According to HSE06, Mn9Zn3O16 (space group P-4m2) has a computed minimum direct energy gap of 2.77 eV.

According to HSE06, SnAl2O4F2 (space group Pnma) has a computed minimum direct energy gap of 4.95 eV, a computed Eg (with SOC) of 4.95 eV and a computed minimum direct band gap with spin-orbit coupling of 4.95 eV.